| Crystal | Space group | System | Theory | Remark | Result | measured |
|---|---|---|---|---|---|---|
| SrPdTe | I41md | (110) surface, 18.8 Å film | HSE | - | electron affinity 3.06 eV | - |
| CoIn8(10-10) surface | P-62m | 20.2 Å film | HISS | - | vacuum work function 4.26 eV | - |
| Sr3CaHf4O12 | Pm | Sc_Hf (site 2 of 2), 1 in 8 | r²SCAN+rVV10 | - | calculated largest gap near EF 4.787 eV; calculated E_gap (HOMO-LUMO) 0.000 eV | - |
| Ni5Si(001) surface | Pmmn | 9.8 Å film | r²SCAN | - | vacuum work function 4.47 eV | - |
| FeCo | Pmma | - | r²SCAN | - | electronic DOS in a window of about ±0.4 eV centered on the Fermi energy 0.959 states/eV per atom; spin polarisation in the vicinity of the Fermi level -73.85 %; maximum spin magnetic moment on a single atom 2.644 μB | FeCo (Pm-3m): ordered moment = 2.9 μB (for Fe) |
| Au2Cu | I4/mmm | Cd substituting for Au, 1 in 18 | r²SCAN+rVV10 | doubtful: the cells may differ in a second way, such as a distortion that only some of them made, so their differences needn't come from the stated change | electronic DOS in a window of about ±0.4 eV centered on the Fermi energy 0.263 states/eV per atom | - |
| CaLa2Zn(110) surface | P4mm | 5.2 Å film | r²SCAN | - | electronic DOS in a window of about ±0.2 eV centered on the Fermi energy 1.165 states/eV per atom | - |
| MnFe15 | Pm-3m | neutral Fe vacancy (site 1 of 4), 32-atom cell | r²SCAN | - | electronic DOS in a window of about ±0.4 eV centered on the Fermi energy 0.745 states/eV per atom; spin polarisation in the vicinity of the Fermi level -61.10 %; cell spin magnetic moment 84.45 μB; maximum spin magnetic moment on a single atom 3.479 μB | - |
| L12 Pt3Sn | Pm-3m | Al_Pt, 1 in 24 | r²SCAN+D3(BJ) | - | electronic DOS in a window of about ±0.4 eV centered on the Fermi energy 0.339 states/eV per atom | - |
| Ni6CuAl5 | Immm | Fe_Ni (next to 6 Al, 2 Cu and 6 Ni), 16.7% Fe | PBEsol+DMFT | - | largest long-lived d-shell local moment in the paramagnetic state 0.683 μB; max. d-shell μ_inst 1.772 μB | - |
| MgAcGeI | C2/m | - | B3PW91 | - | calculated band gap Eg 1.79 eV | - |
| Ba2Mg17 | R-3m | neutral v_Mg (12-fold site), 38-atom cell | mBEEF | - | electronic DOS in a window of about ±0.4 eV centered on the Fermi energy 0.504 states/eV per atom | - |
| pyrite-type lead dioxide(110) surface | - | 7.6 Å film | GGA-PBEsol | - | electron affinity 6.80 eV | - |
| MgGa5 | C2/m | - | GGA-PBEsol | - | mean atomic volume 17.8 Å³ per atom | - |
| WAl5 | P6322 | Pb_W, 1 in 8 | r²SCAN+rVV10 | - | electronic DOS in a window of about ±0.4 eV centered on the Fermi energy 0.288 states/eV per atom | - |
| Mg2MnO3 | Immm | Au_Mn, 1 in 6 | optPBE-vdW | - | cell spin magnetic moment 4.001 μB; maximum spin magnetic moment on a single atom 4.359 μB | - |
| Cu2ZnGeTe4 | I-42m | - | HSE | - | calculated E_gap (HOMO-LUMO) 0.532 eV | - |
| Sc6Zr2Ag | P-62m | (10-10) surface, 21.8 Å film | WC | - | vacuum work function 2.79 eV | - |
| Ta7Cr6 | - | thin (10-11)-oriented layer, about 8 Å thick, with Co for the outermost Cr | GGA-PBEsol | - | magnetic moment 0.07 Bohr magnetons per atom | - |
| Rh (rhodium) | - | Mn_Rh, 1 in 27 | PET-OMat-S (machine-learned potential) | - | substitution energy E_sub -0.47 eV | - |
| Ir2Ni | I4/mmm | - | GGA-PBEsol | - | mean atomic volume 12.9 Å³ per atom | - |
| RuCuAl4 | I4/mmm | Ag_Ru, 1 in 4 | AM05 | - | electronic DOS in a window of about ±0.4 eV centered on the Fermi energy 0.402 states/eV per atom | - |
| BaAg2Sn2 | I4/mmm | La_Ba, 1 in 5 | HSE | - | electronic DOS in a window of about ±0.4 eV centered on the Fermi energy 0.319 states/eV per atom | - |
| FePd5 | Cmmm | (010) surface, 11.4 Å film | GGA-PBEsol | - | electronic DOS in a window of about ±0.2 eV centered on the Fermi energy 0.978 states/eV per atom; spin polarisation in the vicinity of the Fermi level -26.11 %; maximum spin magnetic moment on a single atom 3.359 μB | - |
| Mn3SnC | Cmcm | - | SevenNet-l3i5 (machine-learned potential) | - | bulk modulus B 161 GPa | - |
| Hf2Zn2Ga(100) surface | P4/mbm | 12.8 Å film | LDA | doubtful: it includes the strain energy of another functional's geometry | surface energy γ 2.32 J/m2 | - |
| TiCo2NiSi2 | Pmn21 | neutral Ni_Ti, 24-atom cell | LDA | - | electronic DOS in a window of about ±0.4 eV centered on the Fermi energy 0.727 states/eV per atom | - |
| BaIr2BP | I4mm | Al_B, 1 in 5 | TM | doubtful: it includes the strain energy of another functional's geometry | substitution energy E_sub -0.14 eV | - |
| Sc3GaAl4N8 | Cm | Sr_Sc (site 1 of 3), 1 in 6 | SCAN+rVV10 | - | cell spin magnetic moment 0.999 μB; maximum spin magnetic moment on a single atom 0.395 μB | - |
| ZrTeSe4 | P2/m | - | SCAN+rVV10 | - | lowest photon energy hν with α ≥ 10 μm⁻¹ 1.398 eV; R(589 nm) 46.58 %; n(589 nm) 3.766; optical constant k at λ = 589 nm 2.342; n(193 nm) 1.119; optical constant k at λ = 193 nm 1.586 | - |
| Co2FeAl | Fm-3m | Ti substituting for Al, 1 in 8 | r²SCAN+rVV10 | doubtful | substitution energy E_sub 0.12 eV | - |
| Cu2Al3 | P-3m1 | Ga_Cu, 1 in 12 | PET-MAD-S 1.6 (machine-learned potential) | - | substitution energy E_sub 1.51 eV | - |